Calculated properties

Ca₃Si₈H (0001) surface (R3̄m) by RPBE => adsorption energy of atomic hydrogen at the GGA-RPBE level 0.15 eV, DFT-RPBE OH adsorption energy -1.07 eV, ΔE_H* − ΔE_OH* from RPBE 1.21 eV
Co₂GeAs₃ (1 1 0) surface (Pm), slab: large by RPBE => adsorption energy of atomic hydrogen at the GGA-RPBE level -0.09 eV, adsorption energy of atomic sulfur at the GGA-RPBE level -0.42 eV, RPBE adsorption energy of H relative to that of S 0.34 eV